DFT results

compound, space group, functional, magnetization M [μ_B/atom]
3R-Nb2CS2, -, DFT (r2SCAN), 0.0
NiNbSbO6, P-421m, r2SCAN+U, 0.0
BaGeAs2, C2/c, HSE06+D3, 0.0
CuAuB2Se4, I-4, DFT (r2SCAN), 0.0
GaGe8As, R3m, DFT (r2SCAN), 0.0
Ba2HfNbO5N, P4mm, hybrid DFT (HSE06), 0.0
indium(I) bromide (InBr), Cmcm, DFT (r2SCAN), 0.0
RhAsSe, Pca21, r2SCAN+rVV10, 0.0